DFT results

mBJ gives ZnScAlO4 (R3m) a computed band-gap energy of 3.77 eV.
DFT-PBEsol predicts that Pt2GeSi (P21/m) has a cell volume per atom of 15.6 A^3/atom.
DFT-PBEsol gives LaBiAl2O6 (P4/mmm) a me* of 0.41 m₀.
PBE+D3(BJ) predicts that HfSnSe4 (P-3m1) has a formation energy from the elements of -0.85 eV atom⁻¹.